DFT results

LaCo4Zn8 [I4/mmm] / r²SCAN / max. atomic-sphere spin moment ms: 1.63 μ_B / average spin splitting in the highest 1 eV of occupied states: 0.098 eV / avg. spin splitting (CBM to CBM + 1 eV): 0.13 eV / maximum spin polarisation of the current: 6 % / energy difference E_non-AM − EAM between the most stable non-altermagnetic and altermagnetic orders: 1.9 meV per magnetic atom
TiTaMoRh [F-43m] / r²SCAN / formation energy per atom: -0.50 eV atom⁻¹
Sc2Rh3Zn [P-3m1] / r²SCAN / imaginary dielectric function ε2 (interband only) at 0.5 eV: 36 / imaginary dielectric function ε2 (interband only) at 0.75 eV: 45 / imaginary dielectric function ε2 (interband only) at 1 eV: 44 / imaginary dielectric function ε2 (interband only) at 1.25 eV: 34 / imaginary dielectric function ε2 (interband only) at 1.5 eV: 27 / imaginary dielectric function ε2 (interband only) at 2 eV: 16
SbP2O6F2 [P-3] / r2SCAN+rVV10 / E_above_hull: 51 meV atom⁻¹ / cohesive energy of the solid: 4.81 eV atom⁻¹ / calculated density: 3.51 g/cm³ / heat of formation with spin-orbit effects included: -2.190 eV atom⁻¹
RbPb2PuBr8 [P2/m] / r2SCAN+rVV10 / conduction-band effective mass along the [101] axis: 4.3 m_0
Be2MnBr6 [Ibam] / r2SCAN+U+rVV10 / Be–Br nearest-neighbor distance: 2.18 Å / Mn–Br nearest-neighbor distance: 2.52 Å
Lu(CO3)(OH) [P212121] / r²SCAN / E_above_hull: 0.0 meV atom⁻¹ / cohesive energy of the solid: 5.96 eV atom⁻¹ / calculated density: 6.02 g/cm³
ZnTaO3 [P-1] / r²SCAN / 45 component of the elastic stiffness tensor in Voigt notation: -10.5 GPa / 46 component of the elastic stiffness tensor in Voigt notation: 2.3 GPa / 56 component of the elastic stiffness tensor in Voigt notation: -1.5 GPa
Mg5Rh4In [P4/mmm] / r²SCAN / spectral extent of optical hyperbolicity: 0.00 eV / mean imaginary dielectric constant ε₂ due to interband transitions at wavelengths of 800 to 2500 nm: 35
Ag6Au5Ga [Immm] / r²SCAN / mean net atomic charge of Ag from Bader analysis: 0.16 e / mean net atomic charge of Au from Bader analysis: -0.29 e / mean net atomic charge of Ga from Bader analysis: 0.50 e
Zr5Ni4P4 [I4/m] / r²SCAN / Ni–P nearest-neighbor distance: 2.27 Å / Zr–P nearest-neighbor distance: 2.70 Å
Cs2Y2NpS6 [C2/m] / r2SCAN+rVV10 / Np–S nearest-neighbor distance: 2.71 Å / Y–S nearest-neighbor distance: 2.75 Å / Cs–S nearest-neighbor distance: 3.49 Å
Y2Ni12Si7 [P-6] / r²SCAN (remark: metallic, and in good metals electrons carry most of the heat) / B/G ratio: 2.59 / speed of longitudinal sound waves: 6.31 km/s / S-wave velocity VS: 3.19 km/s / mean acoustic wave velocity: 3.58 km/s / T_Debye: 458 K / minimum lattice contribution to the thermal conductivity: 1.3 W/m-K
Nd2ONCl [P3m1] / r²SCAN / number of electrons in occupied 5d states per Nd atom: 1.6 / VBM-referenced center of mass of the occupied Nd 5d partial DOS: -2.34 eV / number of electrons in occupied 2p states per O atom: 4.8 / VBM-referenced center of mass of the occupied O 2p partial DOS: -2.77 eV / number of electrons in occupied 2p states per N atom: 4.0 / VBM-referenced center of mass of the occupied N 2p partial DOS: -0.67 eV
CuSnSbO6 [P42nm] / r²SCAN / in-plane (ab) electron effective mass: 5.1 m_0 / electron effective mass me* along the c direction: 8.9 m_0
ZnNiScO4 [C2/c] / r2SCAN+U / volume: 10.9 Å³ per atom